Computed values

Nb5Si3B [P63/mcm, #193]
functional: r²SCAN
formation energy: -0.75 eV/atom

RbNdTe2 [R-3m, #166]
functional: r2SCAN+rVV10
electron effective mass: 0.49 m_e

MgPdIn4 [I4/mcm]
functional: r²SCAN
remark: metallic, and in good metals electrons carry most of the heat
bulk over shear modulus: 2.76
longitudinal sound speed: 3.60 km/s
transverse sound speed: 1.78 km/s
mean sound speed: 2.00 km/s
Debye temperature: 212 K
minimum lattice thermal conductivity: 0.50 W/(m K)

YTaO2(TeO3)2 [Cmce]
functional: r²SCAN
electron mass (along a): 1.0 m_e
electron mass (along b): 1.7 m_e
electron mass (along c): 2.2 m_e

Ca3FeAlSi3O12 [Ia-3, #206]
functional: r2SCAN+U
bulk over shear modulus: 1.67
longitudinal sound speed: 8.87 km/s
transverse sound speed: 5.12 km/s
mean sound speed: 5.68 km/s
Debye temperature: 768 K
minimum lattice thermal conductivity: 2.2 W/(m K)

K4BaV2S8 [Ibam, #72]
functional: r2SCAN+rVV10
electron mass (along a): 3.2 m_e
electron mass (along c): 3.2 m_e
electron mass (along b): 35 m_e

Tl3NbF8 [P63mc, #186]
functional: r²SCAN
electrons per atom (filled shells, F 2p): 5.5
band centre from the valence band top (filled shells, F 2p): -3.28 eV

C34H44 [P-1, #2]
functional: r2SCAN+rVV10
electron mass (at 5° from a): 2.5 m_e
electron mass (at 2° from b): 18 m_e

U2Rh2In [P4/mbm, #127]
functional: r²SCAN
volume: 21.1 Å³/atom

SrCrO(AsO4) [C2/c, #15]
functional: r2SCAN+U
formation energy: -2.31 eV/atom

AlW4Se8 [F-43m, #216]
functional: HSE06
sizes of the largest moments within atomic spheres (W): 0.18 μB

Mg3Pd2Au2 [C2/m]
functional: r²SCAN
elastic constant (C44): 53.0 GPa
elastic constant (C55): 34.0 GPa
elastic constant (C66): 56.2 GPa
elastic constant (C15): -24.7 GPa
elastic constant (C25): 7.6 GPa
elastic constant (C35): 13.0 GPa

CrCo2Ir [Ama2, #40]
functional: r²SCAN
volume: 12.2 Å³/atom

BaLaRh2N2 [P-4m2, #115]
functional: r²SCAN
mean interband ε2 from 800 to 2500 nm: 12

TiAt2 [P-3m1, #164]
functional: r2SCAN+rVV10
electron density of states mass: 3.0 m_e
effective density of conduction states at 300 K: 1.3e+20 per cm³
distance to the next conduction band of its spin: 0.60 eV
hole mass: 3.7 m_e
hole density of states mass: 7.6 m_e
effective density of valence states at 300 K: 5.2e+20 per cm³

YMg11Pt [C2/m]
functional: r²SCAN
nearest neighbours (Mg–Pt): 2.79 Å
nearest neighbours (Mg–Mg): 2.84 Å
nearest neighbours (Y–Mg): 3.48 Å

AgNiP4O12 [C2/c, #15]
functional: r2SCAN+U
energy above hull: 3 meV/atom
density: 3.58 g/cm³

FeNiPt [C2, #5]
functional: r²SCAN
magnetic moment: 1.39 μB/atom

Mn2(PO4)3 [R-3]
functional: r2SCAN+U
magnetisation: 0.058 T
spin polarisation at Fermi level: -99 %

BaCuSb [P63/mmc, #194], 121Sb nuclear gamma resonance (NGR) spectrum
functional: r2SCAN+rVV10
isomer shift against InSb (Sb): 1.67 mm/s
quadrupole coupling (Sb): 4.17 mm/s
field gradient Vzz (Sb): -9.50 ×10²¹ V/m²
field gradient's asymmetry (Sb): 0.00

CaMg9Au3 [C2/m]
functional: r²SCAN
colour CIELAB (L*): 89
colour CIELAB (a*): 0.00
colour CIELAB (b*): 4
colour CIELAB (C*): 4

Ca(OH)F [Pmn21, #31]
functional: r²SCAN
calculated band gap: 5.76 eV

KBr2F8 [C2/m, #12]
functional: HSE06
sizes of the largest moments within atomic spheres (Br): 0.14 μB

Sr3Rh3P [C2/m, #12]
functional: r²SCAN
field gradient Vzz (P): 2.66 ×10²¹ V/m²
field gradient's asymmetry (P): 0.50